First-principles data

orthorhombic Ta2NbCN2 [Amm2], (010)-oriented surface, t_film = 9.2 Å | GGA-PBEsol | work function: 4.4 eV
tetragonal RuAl2 [I4/mmm], (100)-oriented surface, t_film = 15.6 Å | r²SCAN | work function: 4.4 eV
PdNi2 [I4/mmm], (101) surface, 12.9 Å film | LDA | work function: 4.8 eV
tetragonal MgHg2 [I4/mmm], (100)-oriented surface, t_film = 9.5 Å | GGA-PBE | work function: 4.0 eV
stumpflite (PtSb), (11-20)-oriented surface, t_film = 10.6 Å | GGA-PBEsol | work function: 4.7 eV
HfSi, (100) film, about 14 Å thick | GGA-PBEsol | work function: 2.8 eV
tetragonal Zr2Si (dizirconium silicide) [I4/mcm], (101)-oriented surface, t_film = 6.2 Å | GGA-PBEsol | work function: 3.3 eV
B31 rhodium monogermanide, (100)-oriented surface, t_film = 8.6 Å | GGA-PBEsol | work function: 4.7 eV
PtCu2Al2, (001) film, about 13 Å thick ({110} on the underlying tetragonal axes) | PBE+rVV10L | work function: 3.9 eV
rhombohedral ZrVC2 [R-3m], (11-20)-oriented surface, t_film = 9.3 Å | r²SCAN | work function: 3.3 eV
LaGaAl, (100) film, about 13 Å thick (on the ordered crystal's own axes) | vdW-DF-C09 | work function: 3.0 eV
cubic OsRhAl2 [Fm-3m], (110)-oriented surface, t_film = 8.4 Å | GGA-PBE | work function: 4.8 eV
monoclinic Ta2VC3 [C2/c], (010)-oriented surface, t_film = 4.6 Å | GGA-PBE | work function: 4.3 eV
orthorhombic nickel monogermanide, (010)-oriented surface, t_film = 6.9 Å | GGA-PBEsol | work function: 4.7 eV
D019 Ni3Sn, (0001)-oriented surface, t_film = 10.6 Å | optB88-vdW | work function: 4.7 eV
cubic Ta (tantalum metal) [Im-3m], (110)-oriented surface, t_film = 11.6 Å | GGA-PBEsol | work function: 4.8 eV; vs measured: work function = 4.75 eV (single crystal, (110) face, thermionic emission)
rhombohedral PbSiC2 [R3m], (11-20)-oriented surface, t_film = 8.5 Å | PBE+D3 | work function: 4.4 eV
tetragonal tungsten silicide [I4/mmm], (001)-oriented surface, t_film = 3.9 Å | GGA-PBEsol | work function: 4.6 eV; vs measured: WSi2 (I4/mmm): work function = 4.62 eV
tetragonal V2ZnAl [P4/mmm], (110)-oriented surface, t_film = 9.1 Å | GGA-PBE | work function: 3.7 eV
TaC, (11-20) film, about 11 Å thick, with Si for the outermost C | GGA-PBEsol | work function: 4.9 eV
tetragonal CoGa2 [P4/mmm], (001)-oriented surface, t_film = 22.8 Å | vdW-DF-cx | work function: 4.1 eV
NaZnSb (sodium zinc antimonide), (100) surface slab, approximately 11 Å thick, with In on the outermost Na sites | HSE (remark: doubtful: this k-mesh is coarse for a metal) | work function: 4.4 eV
CoPd, (11-20) surface slab, approximately 8 Å thick | AM05 | work function: 4.6 eV
trigonal YMoSe3 [P3m1], two-dimensional crystal, 2-layer-thick film | LDA (remark: doubtful) | work function: 4.6 eV
TiSSe, neutral Se vacancy in a sheet, 36-atom cell | revPBE (remark: doubtful) | work function: 5.3 eV
trigonal PtSeTe [P3m1], (11-20)-oriented surface, t_film = 5.9 Å | GGA-PBE | work function: 5.2 eV
hcp aluminium, (10-10)-oriented surface, t_film = 9.8 Å | GGA-PBEsol | work function: 4.2 eV; vs measured: Al (Fm-3m): work function = 4.24 eV (298 K, contact potential difference)
monoclinic NbW2S6 [Cm], two-dimensional crystal, 2-layer-thick film | LDA | work function: 6.1 eV
orthorhombic NbPSe [Immm], (001)-oriented surface, t_film = 18.6 Å | GGA-PBE | work function: 5.1 eV
orthorhombic TaNbAsP [Imm2], (100)-oriented surface, t_film = 6.7 Å | GGA-PBEsol | work function: 4.8 eV
trigonal GeSiCSn [P3m1], (11-20)-oriented surface, t_film = 5.6 Å | GGA-PBEsol | work function: 5.0 eV
NiFe, (101) surface slab, approximately 10 Å thick, with Pt on the outermost Fe sites | GGA-PBE | work function: 5.2 eV